DFT results

Q: What does DFT-LDA give for V4W5 in I4/mmm?
A: The density of electronic states g(E) within roughly 0.4 eV on either side of the Fermi level is 0.772 states/eV per atom.

Task: estimate the GGA-PBEsol result for the neutral copper vacancy (site 3 of 3) in TiCu3O4 in P2/m (32-atom cell, μi = μi(pure element)).
Answer: energy of formation 0.22 eV

Task: estimate the GGA-PBEsol result for neutral interstitial niobium in NbWIrO9 in P3 (calculated in a cell of 36 atoms).
Answer: density of electronic states g(E) within roughly 0.4 eV on either side of the Fermi level 0.357 states/eV per atom

Task: estimate the rev-vdW-DF2 result for HfTaNb2S8 in C2/m.
Answer: calculated electronic band gap 0.00 eV

Task: estimate the DFT-LDA result for a sulfur substitutional on arsenic (site 2 of 3) in In5PAs3Sb in C2 (sublattice concentration 1/9) (remark: doubtful: it includes the strain energy of another functional's geometry).
Answer: substitution energy -0.19 eV

Task: estimate the TM result for CsCu4Se3 in P4/mmm.
Answer: density of electronic states g(E) within roughly 0.4 eV on either side of the Fermi level 0.504 states/eV per atom

Task: estimate the r²SCAN result for SrCa3Au2P2 in Cm.
Answer: ΘD (elastic) 206.9 K

Task: estimate the PBEsol+DMFT result for a (111)-oriented surface of Mn (manganese) in Pm-3n (thickness t = 4.1 Å).
Answer: long-time d-shell moment in the paramagnet (maximum over sites) 3.569 μ_B and maximum instantaneous local moment of a d shell 3.719 μ_B

Task: estimate the vdW-DF3-opt1 result for Y2ZrP3 in I4/mmm.
Answer: density of electronic states g(E) within roughly 0.2 eV on either side of the Fermi level 0.272 states/eV per atom

Task: estimate the r2SCAN+rVV10 result for a sulfur substitutional on tellurium (3-fold site) in RuFeTe4 in P2/m (sublattice concentration 1/16).
Answer: substitution energy 0.11 eV

Q: What does HSE give for Ag2HgGeS4 in I-4?
A: The calculated electronic band gap is 1.57 eV.

Q: What does r²SCAN give for NiHfAs2 in Pnma?
A: The E_form is -0.71 eV per atom.

Task: estimate the vdW-DF3-opt1 result for Zr4CoGa (101) in P4/mcc (thickness t = 8.3 Å).
Answer: work function 3.80 eV

Q: What does r²SCAN give for the neutral yttrium vacancy (12-fold site) in Y4O in Pm-3m (calculated in a cell of 35 atoms)?
A: The density of electronic states g(E) within roughly 0.4 eV on either side of the Fermi level is 1.106 states/eV per atom.

Task: estimate the r2SCAN+SOC result for an antimony substitutional on bismuth in BaPd4BiP2 in P4/mmm (sublattice concentration 1/4).
Answer: density of electronic states g(E) within roughly 0.4 eV on either side of the Fermi level 0.585 states/eV per atom

Task: estimate the N12-SX result for SrS2O6 (strontium dithionate) in R3.
Answer: calculated electronic band gap 7.37 eV